Calculated properties

Ti6SiC4 (Cmcm, orthorhombic)
functional: r2SCAN
E_f: -0.95 eV per atom

Sr3PtSn3 (C2/m, monoclinic)
functional: r2SCAN
E_f: -0.84 eV per atom